Simulation summary

formula, space group, case, method, remark, result
the gas-phase dissociation ZrCl3(OCH2CF3) → ZrCl3 + OCH2CF3, -, -, ωB97M-V//ωB97X-D3(BJ), not checked against measurements, bond dissociation energy D_0 4.95 eV
zinc blende SiGe, -, "H interstitial, an ordered alloy, charge 0, spin 1/2, about C3v symmetry, nucleus: Ge with 4 Si at 2.41 to 2.75 Å, with the most spin", HSE06, this charge is never the stable one; probably depends on the cell's size; sensitive to the k-mesh, Voronoi atomic spin population ρ 0.214 electrons; s contribution to the site's PAW-sphere spin magnetisation 0.021 electrons; atomic p spin population ρp (PAW sphere) 0.112 electrons
low-density a-InGaZnO₄ (ρ = 4.75 g/cm³), -, "O atom (bonded to 1 In and 2 Ga at 1.83 to 2.11 Å), defect-free, melt-quenched sample 7", r2SCAN, such values missed their lab check; a learned potential made the glass, ¹⁷O quadrupolar coupling constant C_Q 5.80 MHz; asymmetry parameter of the nuclear quadrupole interaction 0.20
"dissociative (e,2e) reaction of gas-phase LaCl₃(OH₂) leading to neutral LaCl₂(OH₂) and the Cl⁺ ion", -, -, PBE0-D3(BJ)//ωB97X-D3(BJ), not checked against measurements, thermodynamic threshold energy at 0 K 18.42 eV
4H-SiC, P6₃mc, "vacancy–Mg complex (V_Si–Mg_Si), 4H polytype, charge +1, spin 3/2, on the quasi-cubic site of Si and the quasi-cubic site of Si, about C1 symmetry, nucleus: Mg with 4 C at 2.10 to 2.49 Å, part of the defect, 3.6 Å from the atom with the most spin", HSE06, a state with opposed spins is lower; the ground state is unsure; the isotropic part lacks core polarization, ²⁵Mg principal hyperfine coupling constant of smallest magnitude 0.98 MHz; principal value of A(²⁵Mg) with the second-largest magnitude 3.96 MHz; ²⁵Mg principal hyperfine coupling constant of largest magnitude 4.15 MHz
gas-phase reaction RuOF4 → RuF4 + O, -, -, rev-vdW-DF2//PBE0-D3(BJ), not checked against measurements, reaction enthalpy at 298 K 456.3 kJ mol⁻¹
clean (110)-oriented RuAl surface, -, "surface Al atom (bonded to 6 Ru and 4 Al, and to W of the adsorbate; 0.1 Å below the adsorbate-free surface's top heavy atom; one of 2 alike) beside reacted WCl5 (split into Cl3W (on Al and Ru) and 2 × Cl (on Al and Ru)), θ = 1.00 nm⁻²", r2SCAN+rVV10, other products may be lower, smallest bond length d(Al–Ru) 2.49 Å; length of the longest aluminum–ruthenium bond 2.58 Å; smallest bond length d(Al–Al) 2.90 Å; longest Al–Al bond 2.96 Å; Al–W bond length to the adsorbate 3.06 Å
adsorbed H₂O + adsorbed Cl → adsorbed HCl + adsorbed OH on Si-terminated TaSi₂(101̄2), -, -, optB88-vdW//rev-vdW-DF2, not checked against measurements, ΔrE for separately adsorbed species 0.36 eV